Formula & Symmetry & System & Method & Remark & Result \\
\hline
BiMnGaO5 & Pbam & (100) surface, ending in BiO2 over GaO2 & r2SCAN+U & - & Bi surface-atom displacement along the outward normal, referenced to the slab center -0.26 Å; O surface-atom displacement along the outward normal, referenced to the slab center -0.02 Å \\
monoclinic zinc diarsenide & - & silicon replacing arsenic, site 4e at 0.39 0.58 0.72, in the growth that favours it most & r2SCAN with HSE06 band edges & - & formation energy at the VBM for charge state 0 1.40 eV; formation energy at the VBM for charge state -1 1.43 eV \\
(010)-oriented potassium dodecafluoro-closo-dodecaborate surface & #15 & 2 F termination above half a plane of K and 2 F, from the bulk band edges & r2SCAN & - & E_vac − E_CBM 3.19 eV \\
Ba2BiTaO6 & C2/m & Ti on Ta's site, in the growth that favours it most & r2SCAN with HSE06 band edges & The perfect crystal gains by a distortion that a defect or a carrier set off in another calculation, so it is probably unstable at 0 K, and these numbers are for the undistorted form & formation energy at the VBM for charge state -1 1.17 eV; formation energy at the VBM for charge state -2 4.37 eV \\